DFT results

We ran SevenNet-0 (machine-learned potential) on Zr₂Sn (P6₃/mmc) and found that its volume is 22 Å³/atom.

When Ni8Ga (I4/mmm) is calculated with PBEsol, the formation energy is -0.1 eV/atom.